BAs (F-43m) with Zn on 1.56% of the B sites (5.7×10²⁰ cm⁻³), periodic array of neutral dopants, at the undoped r2SCAN lattice, no spin-orbit coupling by TASK on r²SCAN geometries (remark: not checked against measurements) => distance of the Fermi level below the top of the valence band when as many holes are added to the undoped host's rigid bands 0.285 eV, g(EF) of the undoped host in the rigid-band model at equal hole concentration 3.1e+21 per eV per cm³
LiF surface with (100) orientation, ligand transfer F* + SiHCl3 → Cl* + SiHFCl2, which hands Cl to a top Li atom (originally bonded to 5 F), surface unit cell of 1.18 nm² by HSE06-D3(BJ)//r²SCAN+rVV10 (remark: r2SCAN+rVV10 missed its lab check on barriers; the saddle may be that of another motion) => intrinsic activation energy (relative to the adsorbed reactant) 0.76 eV, transition-state energy relative to the separated reactants 0.16 eV, reverse barrier height referenced to the adsorbed products 1.06 eV, max_(i<j) (Ej − Ei) along the reaction path, including desorption 0.76 eV
GaAs, complex formed by nitrogen at the arsenic position and oxygen at the arsenic position, charge +1, Cs symmetry, atom: the defect's N, with 4 Ga as neighbours by DFT-r2SCAN => on-site IFC along the stiffest principal axis (rest of the lattice fixed) 13.2 eV/Å², on-site force constant along the intermediate principal axis (all other atoms fixed) 9.24 eV/Å², on-site IFC (softest axis, other atoms fixed) 8.04 eV/Å²
ZnSe, complex formed by lithium at the zinc position and nitrogen at the selenium position, most stable configuration of each charge state by DD-r²SCAN (remark: the pair may not be bound; not checked against measurements) => lowest principal elastic dipole moment at charge -2 and EF = Ev (positive sign: defect expands the lattice) -11.2 eV, middle of the three eigenvalues of the elastic dipole P, charge state q = -2, Fermi level pinned at the VBM, P > 0 for expansion -11.2 eV, maximum principal elastic dipole, charge -2, EF − E_VBM = 0 (positive for expansion) -9.7 eV
monoclinic (P21/c) HfO2 with Y on 6.25% of the cation sites and compensating vacancies on 1.56% of the O sites, with the dopants filling adjacent cation planes in turn, normal to the polar phase's b axis, stress-free, Hf30Y2O63 cell by DFT (LDA) (remark: not checked against measurements) => average high-frequency dielectric constant ε∞ 4.91
unmodified tantalum (110), ordered monolayer of the carboxylic acid C7HF5O2 (R-COOH → RCOO* + ½ H2, R = pentafluorophenyl), coverage 3.26 molecules nm⁻², 2 per surface cell by rev-vdW-DF2 (remark: not checked against measurements) => work function of the surface without the monolayer 4.97 eV
bare TiN(100), ordered monolayer of the carboxylic acid C12H25NO2 (R-COOH → RCOO* + ½ H2, R = 11-aminoundecyl), 4.48 molecules per nm², 2 per cell by rev-vdW-DF2 (remark: this kind of calculation missed its lab check; such changes were mostly too negative) => work function change upon coating -0.74 eV
rutile GeO₂, clean (110) surface, ordered monolayer of the carboxylic acid C9H18O2 (R-COOH → RCOO* + H*, R = octyl, H* on a surface anion) by rev-vdW-DF2 (remark: not checked against measurements; sensitive to the slab's thickness; a small difference, which magnifies errors; at one density or more, protons moved, so the layer isn't quite the equation's product) => incremental reaction energy per added molecule (3.74 → 4.20 nm⁻², negative if exothermic) -0.8 eV
0.5 ML O(3-fold hollow)/Mo(110)-(2×1), surface Mo atom (bonded to O, H and 10 Mo; 1.2 Å below the adsorbate-free surface's top heavy atom; one of 2 alike) beside reacted SiH2(NHtBu)2 (split into C8H21N2Si (on O) and H (on Mo)), coverage 0.55 × 10¹⁴ cm⁻² by RPBE ΔSCF on r²SCAN+rVV10 geometries (remark: its lab check passed, but had no case like this; other products may be lower) => Mo 3d5/2 BE (vs. EF, one-point calibration to experiment) 227.95 eV, Mo 3d5/2 binding energy shift relative to the substrate peak 0.06 eV
c-In₂O₃, complex formed by zirconium at the indium position and an oxygen self-interstitial, charge -1, on the In site with 6 O at 2.13 to 2.23 Å, atom: O with 1 Zr at 2.02 Å, 3 In at 2.14 to 2.40 Å and 4 O at 2.47 to 2.59 Å, part of the defect by r²SCAN ΔSCF (remark: such values missed their lab check) => ΔBE(O 1s) vs. defect-free bulk -1.45 eV, O 1s initial-state CLS vs. defect-free bulk -1.57 eV, final-state contribution to the O 1s core-level shift relative to the perfect crystal 0.12 eV
the gas-phase protolysis Ta(CH3O)2Br3 + CH3OH → Ta(CH3O)3Br2 + HBr by ωB97M-V//ωB97X-D3(BJ) => ratio of the Eckart tunneling-corrected to the uncorrected rate constant for the highest TS at 100 °C 1, ratio of the Eckart tunneling-corrected to the uncorrected rate constant for the highest TS at 200 °C 1, ratio of the Eckart tunneling-corrected to the uncorrected rate constant for the highest TS at 300 °C 1, ratio of the Eckart tunneling-corrected to the uncorrected rate constant for the highest TS at 400 °C 1
monoclinic ZrO₂, zinc at the zirconium position, N↑ − N↓ equivalent to 1 μB at q = -1 and 0 μB at q = -2 by DFT-HSE06 (remark: one charge is never the lowest (negative U); such barriers missed their lab check, and real ones can be far lower) => classical activation energy for electron capture at charge -1, from the CC diagram 1.21 eV
interstitial O diffusion along the (110) twin boundary in MnP-type NiSi by RPBE (remark: not checked against measurements; some host atoms leave their sites in the lowest form) => Em along [001] 1.02 eV, Em along [11̄0] 1.02 eV, lowest activation energy for migration along the boundary minus that in the bulk 0.52 eV, migration barrier in the easiest direction minus the bulk's, plus the segregation energy -0.13 eV
aqueous-phase dissociation according to [Bi(C₂H₆O₇P₂)(H₂O)₆]⁺ ⇄ H⁺ + [Bi(C₂H₅O₇P₂)(H₂O)₄] + 2 H₂O, ligand, in any protonation state: 1-hydroxyethane-1,1-diphosphonate by PBE0-D3(BJ)/SMD//B3LYP-D4 with no outer waters and a literature proton hydration energy (remark: the same calculation in ωB97M-V/SMD missed its lab check; the method's mean absolute error on like measurements is 4.1 log units) => pKa (25 °C) 0.4
ZnTe, silicon at the zinc position, neutral, off-site Si, vacancy–interstitial-like, defect concentration 1×10²⁰ cm⁻³ by PBEsol (partly with r²SCAN force constants) + T-matrix and Boltzmann transport (remark: the same calculation in r2SCAN missed its lab check) => mean phonon-defect scattering rate at 0.5 THz (mass perturbation only) 0.0085 ns⁻¹, mean phonon-defect scattering rate at 1 THz (mass perturbation only) 0.22 ns⁻¹, mean phonon-defect scattering rate at 1.5 THz (mass perturbation only) 3.2 ns⁻¹, mean phonon-defect scattering rate at 2 THz (mass perturbation only) 8.4 ns⁻¹
breaking of the Hf–O bond of cluster Hf(OH)₃–OTi(OH)₃ (model of doped or mixed HfO₂) by HF with H₃O⁺ in water, route starting with metal binding of the new group, in 1 M pre-associated etchant with 3 extra explicit solvent waters by ωB97M-V/C-PCM//B3LYP-D4 (remark: this method missed its lab check; the metal has fewer neighbors than in many solids, so may react far more easily than its film; the metal may hold too few waters; ωB97M-V's barriers on metals are below measured ones; forms with a further bridge, which can be much lower, were left out) => activation free energy at 25 °C (largest rise from the reactants or any earlier minimum) 81.5 kJ/mol, log10 of the Eyring rate constant per bond (s⁻¹) at 25 °C and 1 M preassociated etchant -1.5
gas-phase dissociative ionization e⁻ + InH(NMe2)2 → InH(NMe2) + NMe2⁺ (rearranged) + 2 e⁻ by PBE0-D3(BJ)//ωB97X-D3(BJ) (remark: not checked against measurements) => thermodynamic threshold (T = 0 K) 8.22 eV
gas-phase dissociation GeMe3(SMe) → GeMe2(SMe) + CH3 by CCSD(T)//ωB97X-D3(BJ) (remark: not checked against measurements) => 0 K bond dissociation energy 3.37 eV
amorphous SiO₂ with a surface OH density of 4.1 nm⁻², reaction O-SiH2Me* + H2O → O-SiHMe(OH)* + H2 (co-reactant's ligand exchange; following O-H* + SiH3Me → O-SiH2Me* + H2; the grafted Si is bonded to one O of the surface), 1.45 nm² surface cell by HSE06-D3(BJ)//r²SCAN+rVV10 (remark: not checked against measurements; one patch of a glass that a learned potential made) => E_ads before reaction (negative = bound) -0.63 eV, overall reaction energy ΔE (isolated reactants → isolated products) -1.12 eV, overall reaction energy at the most favourable site found (isolated reactants → isolated products) -1.21 eV, reaction energy from isolated reactants to adsorbed products (before desorption) -1.17 eV, E_des of the gas-phase product 0.05 eV
amorphous In-Ga oxide (In:Ga = 2:1), O atom (neighbours In at 2.12 Å (which has 6 O), In at 2.15 Å (3 O), In at 2.19 Å (6 O); 3.67 Å from the defect) at an O vacancy (charge 0; the missing O was bonded to 4 In; nearest metals In at 1.8 Å, In at 2.1 Å, In at 2.3 Å, In at 2.7 Å and Ga at 3.7 Å), 1 eV broadening, energy scale calibrated to ZnO's measured peak by r²SCAN with a full core hole (remark: such values missed their lab check; a learned potential made the glass) => oxygen K-edge photoabsorption onset (defined by σ reaching 0.25 Mb) 530.96 eV, centre of gravity of the oxygen K-edge X-ray absorption spectrum over 528–548 eV 538.16 eV, oxygen K-edge absorption peak energy (1st of 3 peaks) 532.6 eV, O K-edge NEXAFS peak energy (2nd peak out of 3) 537.6 eV, O K-edge photoabsorption peak location (no. 3 of 3) 544.1 eV
amorphous InGaO_x (In/Ga = 1/2), O atom (bonded to 3 Ga at 1.87 to 2.02 Å), sample 6, generated by quenching, no defect introduced by LAK on r²SCAN geometries (remark: such values missed their lab check; a learned potential made the glass) => NQCC C_Q for ¹⁷O 5.02 MHz
the aqueous reaction H2O + Si(OH)2(CF3)(OSiH3) → SiH3(OH) + Si(OH)3(CF3), undissociated molecules at 1 mol/L in pure water, no explicit solvent by r²SCAN-D4/SMD//B3LYP-D4 (remark: checked against only a few measurements) => Gibbs free energy of reaction at 25 °C 2.0 kJ/mol
polar Pca2₁ HfO₂ containing Sr on 6.25% of cation sites together with compensating O-site vacancies on 3.12% of O sites, (111) thin film under 0% biaxial strain, one quasirandom Hf₃₀Sr₂O₆₂ supercell by DFT (LDA) (remark: not checked against measurements) => calculated band gap (counting any defect levels) 3.56 eV
Ge,Sn-codoped polar orthorhombic ZrO₂ (Pca2₁) with 3.12% Ge and 3.12% Sn on the cation sites, zero stress, single Zr₃₀GeSnO₆₄ SQS, homogeneous polarization switching via the tetragonal phase by DFT-r2SCAN (remark: not checked against measurements) => ferroelectric switching barrier 24.0 meV per formula unit, relative energy of the reversed state (initial state = 0, dopants not redistributed) 4.6 meV per formula unit, spontaneous polarization Ps (half the switched charge along c) 44.9 μC/cm²
Si₃H₈* → SiH₃SiH₂* + SiH₃* step on Si-terminated tetragonal-phase WSi₂(112) at an O pre-coverage of 12.9 nm⁻², 1.24 nm² surface supercell by RPBE//rev-vdW-DF2 (remark: not checked against measurements; the surface itself rearranges; it may split as it lands; may include a further rebuilding of the surface) => ΔEr (each adsorbed species calculated separately) 0.38 eV
unmodified iridium (111), ordered monolayer of the sulfonic acid C12H26O3S (R-SO3H → RSO3* + ½ H2, R = dodecyl), coverage 5.24 molecules nm⁻², 1 per surface cell by rev-vdW-DF2 (remark: this kind of calculation missed its lab check) => SAM thickness (uncoated surface's top atom to molecules' top atom, H atoms excluded) 16.8 Å
association complex formed by YCl₃ and AlH(CH₃)₂ in the gas phase before they exchange ligands to yield YHCl₂ and Al(CH₃)₂Cl, multiplicity: singlet by ωB97M-V//ωB97X-D3(BJ) (remark: not checked against measurements) => relative enthalpy ΔH at 298 K (isolated reactants taken as zero) -134.8 kJ/mol
NbCl5 adsorbed on Si-terminated NbSi2(10-12) precovered with 13.7 Si per nm², 1.53 nm² cell by rev-vdW-DF2 (remark: this method missed its lab check on clean surfaces; a ligand has nearly left the adsorbed molecule; it may split as it lands; the layer has a lower arrangement that the search missed; the clean surface was searched harder than the layer) => adsorption energy difference from the bare surface (positive if weaker) 1.07 eV
reaction Ti(CH3CH(CH3)O)4* → Ti(CH3CH(CH3)O)3* + CH3CH(CH3)O* on Si/Ti-terminated C54-TiSi2(131) (axes a < b < c) by optB88-vdW//rev-vdW-DF2 (remark: the same calculation in rev-vdW-DF2 missed its lab check; the barrier may be too low, as DFT didn't follow the whole path) => activation energy from the adsorbed reactant 0.17 eV, transition-state level on the energy profile, with the gas-phase reactant as zero -3.84 eV
β-Si3N4(0001) with 6.0 NH2 and 6.0 NH per nm², reaction N-H* + Ge(OMe)4 → N-Ge(OMe)3* + MeOH (first ligand exchange), 1.50 nm² cell by r²SCAN+rVV10 (remark: this method missed its lab check on barriers) => Ea (from the adsorbed state) 0.61 eV, transition-state energy relative to the separated reactants -0.28 eV, reverse activation barrier Ea,r with respect to the adsorbed products 0.48 eV, effective activation barrier E_eff (maximum height of any state above any preceding state, desorption included) 0.61 eV
amorphous InZnO_x (In/Zn = 1/1), O atom (bonded to 3 In; 3.22 Å from the defect) at an O vacancy holding two H (charge +2; as one H on metal and a hydroxyl; the missing O was bonded to 3 In and 1 Zn; nearest metals Zn at 1.8 Å, In at 2.2 Å, In at 2.3 Å, In at 2.8 Å and In at 3.0 Å) by DFT-r2SCAN (remark: such values missed their lab check; a learned potential made the glass) => NQCC C_Q for ¹⁷O 4.32 MHz, ηQ 0.37
bare GaP(110), etch step *PH2 + *PH → *P + PH3(g) (PH3 forming from PH2 and a neighbouring PH; once the site has reacted with 3 HCl), 1.25 nm² cell by r²SCAN+rVV10 (remark: not checked against measurements; a better way to the gas may need less; the initial surface may have a lower form) => ΔE_overall (maximum of later-state minus earlier-state energy, incl. desorption) 2.28 eV